At the PBE level, γ-Ni shows a Debye temperature from elastic constants of 483.6 K. In experiments on it, the Debye temperature is 450 K (fcc).
At the PBEsol level, AlScGa2O6 in R-3, no. 148 shows a Debye temperature from elastic constants of 683.5 K.
According to PET-MAD-S 1.6 (machine-learned potential), SnSi5Ge6 in C2, no. 5 has a Debye temperature from elastic constants of 370.2 K.
According to r2SCAN, AlB2-type YB2 in P6/mmm, no. 191 has a Debye temperature from elastic constants of 795.3 K.